First-principles data

gallium nitride, substitutional ruthenium on the gallium site (Ru_Ga), charge +2, spin 1/2, about Cs symmetry, nucleus: Ga with 4 N at 1.93 to 2.03 Å, 3.26 Å from the atom with the most spin by PBEsol on HSE06 geometries (remark: the isotropic part lacks core polarization) => isotropic hf interaction constant a of ⁶⁹Ga 20.7 MHz, axial hyperfine coupling constant b of ⁶⁹Ga (with A∥ = a + 2b) 6.68 MHz